The (11-20) surface of rhombohedral CsBrF₆ in R-3 (11.9 Å film) was studied in HSE06@PBE, where its computed smallest direct gap equals 5.177 eV.
The (11-20) surface of rhombohedral lead tin oxide (PbSnO₂) in R3m (5.7 Å film) was studied in HSE06@PBE, where its computed smallest direct gap equals 1.899 eV.
Measurements on bulk LiInTe2 (tetragonal, I-42d) find a band gap of 1.5 eV (direct). The (110) surface of chalcopyrite LiInTe₂ (13.8 Å film) was studied in PBE, where its computed smallest direct gap equals 1.613 eV.
Within HSE06@PBE, a sheet of HfSSe in C2/m (2 layers) is found to have a computed smallest direct gap of 1.696 eV.